Computed values

## AsO [P-1]
HSE06+D3(BJ) results
atomic volume: 15.2 Å3/atom

## MgPb2Sn2Se5 [Imm2]
DFT-PBEsol results
atomic volume: 26.2 Å3/atom

## In2Ga3As2Sb3 [Imm2]
DFT (r2SCAN) results
atomic volume: 28.7 Å3/atom

## trigonal LaVN2 [P3121, #152]
PET-OMat-S (machine-learned potential) results
atomic volume: 15.0 Å3/atom